At the BEEF-vdW level, the (001) surface of Hf2N (Pnnm, orthorhombic) (6.4 Å slab) shows a work function of 3.58 eV.
According to PET-OMat-S (machine-learned potential), the (100) surface of RuRh4Pt4 (I4/mmm, tetragonal) (4.1 Å slab) has a surface energy of 2.19 J/m2.
According to optB86b-vdW, the (10-11) surface of KTaO3 (R-3, rhombohedral) (13.6 Å slab) has an electron affinity of 1.74 eV.
At the r²SCAN+SOC level, the (001) surface of TiMoSi4 (C2/m, monoclinic) (14.1 Å slab) shows a density of states within about 0.2 eV of the Fermi level of 0.498 states/eV per atom.
According to GW (G0W0 from PBE), ordered Si0.5Ge0.5C (P-4m2, tetragonal) has a theoretical band gap of 2.11 eV.
According to HSE06, InGa5Al2Sb8 (P1) (remark: doubtful: the run may have ended in a false, metastable or unconverged electronic or spin state) has a theoretical widest gap near the Fermi level of 0.574 eV and a theoretical gap between filled and empty levels of 0.574 eV.
At the HSE06 level, the (100) surface of Ta2NbWRu2 (Cmmm) (6.7 Å film) shows a density of states within about 0.2 eV of the Fermi level of 0.564 states/eV per atom.
At the PBEsol level, a P_{N} center in K3N (P63/mcm, hexagonal) (doped with 16.7% phosphorus) shows a density of states within about 0.4 eV of the Fermi level of 0.791 states/eV per atom.
According to r2SCAN, a neutral C interstitial in Nb3Ru5Co2Ag2 (Pm) (24-atom cell, from the pure elements) (remark: doubtful) has a formation energy of 0.49 eV.
At the r²SCAN+D3(BJ) level, the (100) surface of SrO2 (Cmcm) (10.3 Å film) shows a surface energy of 0.53 J/m2.
According to PBEsol, the (11-20) surface of InGa4PAs4 (R3m) (6.0 Å film) has a theoretical band gap of 0.24 eV.
According to r²SCAN+D3(BJ), the (100) surface of La3InSn3 (C2/m, monoclinic) (11.4 Å slab) has a theoretical band gap of 0.00 eV.
According to MACE-MPA-0 (machine-learned potential), Mg2PdO4 (Cmmm) has a formation energy of -1.91 eV/atom.
At the PBEsol level, Fe3Co2Si3 (Cmmm, orthorhombic) shows an elastic Debye temperature of 557.8 K.
At the r²SCAN+SOC level, the (110) surface of CaLaZnIn (F-43m) (8.0 Å film) (remark: doubtful: it includes the strain energy of another functional's geometry) shows a surface energy of 0.79 J/m2.
According to PBEsol, a neutral v_{Al} center in Ga5AlP4Sb2 (Pmm2, orthorhombic) (48-atom simulation cell, with respect to the elemental phases) (remark: doubtful) has a formation energy of 4.00 eV.